Calculated properties

With hybrid DFT (HSE06), we obtain for Zr on Al's site next to a vacancy of N in wurtzite AlN in P63mc (charge 0, spin 1, about Cs symmetry, nucleus: Al with 3 N at 1.90 to 1.92 Å, 2.93 Å from the atom with the most spin, mean of 2 alike) a quadrupole coupling constant C_Q(²⁷Al) of 3.80 MHz, an asymmetry parameter η of 0.86, a Voronoi spin population of the atom of 0.200 electrons, a site-projected net spin of s character (PAW sphere) of 0.018 electrons, a p-projected spin magnetization within the atom's PAW sphere of 0.035 electrons and an atomic d spin population ρ_d (PAW sphere) of 0.010 electrons.
Calculations on an m-ZrO2 (001) slab in vacuum (P21/c, 6 cation layers) (2×1 cell, bare, doped with 1 Al for Zr and 1 F for O per 54 Å² cell, dopants in the second cation layer) with r²SCAN+rVV10 (remark: this method missed its lab check) yield an energy of segregation from the centre of the film (negative if exothermic) of -0.615 eV per Al.